Q: What does DFT-PBEsol give for the (101) facet of Cu₂CoBr₄ (space group I4̄2m) (thickness t = 4.9 Å)?
A: The maximum local spin moment is 2.248 Bohr magnetons.

Q: What does HISS give for the (100) surface of EuC2 (space group I4/mmm) (3.8 Å film)?
A: The maximum local spin moment is 6.845 Bohr magnetons.

Task: estimate the DFT-PBEsol result for the (100) facet of Sr₂CoTcO₆ (space group I4/m) (thickness t = 5.5 Å) (remark: not the ground state).
Answer: maximum local spin moment 2.231 Bohr magnetons

Task: estimate the DFT-PBEsol result for the (10-10) surface of CoPtF6 (space group R-3) (4.3 Å film).
Answer: maximum local spin moment 2.812 Bohr magnetons

Task: estimate the HSE06+D3(BJ) result for Nb2MoVS8 (space group Pmm2).
Answer: maximum local spin moment 1.479 Bohr magnetons

Q: What does DFT-r2SCAN give for Cr2TiO4 (space group C2/c)?
A: The maximum local spin moment is 3.094 Bohr magnetons.

Q: What does DFT-r2SCAN give for the (001) facet of Cd₂CuP₂O₈ (space group P1̄) (thickness t = 19.5 Å)?
A: The maximum local spin moment is 0.703 Bohr magnetons.

Task: estimate the DFT-HSE06 result for Sr₂Bi₂NiTe₂O₁₂ (space group R3̄).
Answer: maximum local spin moment 1.754 Bohr magnetons

Q: What does LDA+U give for MgMnCr₄Se₈ (space group F4̄3m)?
A: The maximum local spin moment is 4.430 Bohr magnetons.

Q: What does r2SCAN+rVV10 give for Cs₂LiMnO₄ (space group Cmc2₁)?
A: The maximum local spin moment is 1.532 Bohr magnetons.

Q: What does HISS give for the (112̄0) facet of AuCoO₂ (space group R3̄m) (thickness t = 12.9 Å)?
A: The maximum local spin moment is 2.988 Bohr magnetons.

Task: estimate the DFT (LDA) result for CrGaF4 (space group C2/c).
Answer: maximum local spin moment 2.978 Bohr magnetons

Q: What does DFT-HSE06 give for the (100) facet of LuCoH₃ (space group Cmcm) (thickness t = 3.5 Å)?
A: The maximum local spin moment is 1.102 Bohr magnetons.

Q: What does HISS give for Rb₂MnI₆ (space group Fm3̄m)?
A: The maximum local spin moment is 4.282 Bohr magnetons.

Q: What does HSE12 give for the (101̄0) facet of MnCu₄In (space group P6₃mc) (thickness t = 8.4 Å) (remark: doubtful: the result may have an error that comes from the set-up or the analysis)?
A: The maximum local spin moment is 4.529 Bohr magnetons.

Task: estimate the PBEsol+SOC result for KGeVCl6 (space group P312).
Answer: maximum local spin moment 1.989 Bohr magnetons and maximum absolute m_orb over all atomic sites 0.056 Bohr magnetons

Q: What does PBEsol+U give for Pu₂O₂S (space group P3̄m1)?
A: The maximum local spin moment is 5.070 Bohr magnetons.

Q: What does DFT (LDA) give for a Te-for-I substitution (Te_I) (3-fold site) in SrI₂ (space group Pbca) (1/16 substitution) (remark: doubtful: differences from other cells or methods may come from unequal k-meshes, smearings or other settings)?
A: The maximum local spin moment is 0.337 Bohr magnetons.

Q: What does DFT-PBEsol give for BaGd₂O₄ (space group Fd3̄m)?
A: The maximum local spin moment is 6.854 Bohr magnetons.

Q: What does vdW-DF-cx give for Rb₂NaCrCl₆ (space group Fm3̄m)?
A: The maximum local spin moment is 2.899 Bohr magnetons.

Q: What does DFT-r2SCAN give for the (001) facet of ScVO₃ (space group Pnma) (thickness t = 5.0 Å) (remark: doubtful: the result may have an error that comes from the set-up or the analysis)?
A: The maximum local spin moment is 1.496 Bohr magnetons.

Q: What does DFT-PBEsol give for the (010) facet of DyNbO₄ (space group C2/c) (thickness t = 10.9 Å)?
A: The maximum local spin moment is 4.881 Bohr magnetons.

Task: estimate the HISS result for a (112̄0)-oriented film of RbRuF₆ (thickness ≈ 8 Å).
Answer: maximum local spin moment 1.982 Bohr magnetons

Q: What does DFT-r2SCAN give for AgFe2GaTe4 (space group I-42m)?
A: The maximum local spin moment is 3.342 Bohr magnetons.

Task: estimate the DFT-r2SCAN result for a two-dimensional (2D) nanosheet of MnPtSe₄ (space group C2/m) (2 monolayers) (remark: not the ground state).
Answer: maximum local spin moment 3.367 Bohr magnetons

Task: estimate the HISS result for a two-dimensional (2D) nanosheet of UNI (space group P4/nmm) (thickness 1 layer).
Answer: maximum local spin moment 1.636 Bohr magnetons

Q: What does DFT-r2SCAN give for a Ru-for-Nb substitution (Ru_Nb) in Mg₂ScNbO₆ (space group R3) (1/4 substitution) (remark: doubtful)?
A: The maximum local spin moment is 1.786 Bohr magnetons.

Task: estimate the HSE03 result for the (110) facet of Hf₃MnIr₂ (space group P4/mmm) (thickness t = 4.6 Å).
Answer: maximum local spin moment 3.957 Bohr magnetons

Q: What does r2SCAN+D3(BJ) give for a two-dimensional (2D) nanosheet of VSn₃SSe₇ (space group Pm) (2 monolayers)?
A: The maximum local spin moment is 1.254 Bohr magnetons.

Q: What does DFT-HSE06 give for the (112̄0) facet of GdZnPO (space group R3̄m) (thickness t = 9.7 Å)?
A: The maximum local spin moment is 6.853 Bohr magnetons.

Task: estimate the DFT-r2SCAN result for a neutral missing P atom (V_P) (site 1 of 5) in B₆P₅As (space group Cm) (24 atoms per supercell) (remark: doubtful).
Answer: maximum local spin moment 0.338 Bohr magnetons

Task: estimate the DFT-PBEsol result for MgCu2P2O8 (space group P1).
Answer: maximum local spin moment 0.599 Bohr magnetons